DFT results

Formula; System; Theory; Remark; Solution energy (taking up HF and NH3 and giving off H2O) [eV per N]; Absolute value of the change in the vacuum potential jump on dopant incorporation [eV]
T-phase (P42/nmc) HfO2 (101) film with 6 layers of metal ions and vacuum on both sides; indexed on a 3.6 × 3.6 × 5.2 Å cell, bare, doped with 1 N for O and 1 F for O per 45 Å² cell, dopants in the middle layers; LDA on r2SCAN+rVV10 geometries; "not checked against measurements; the doped film is only metastable"; 1.976; 0.09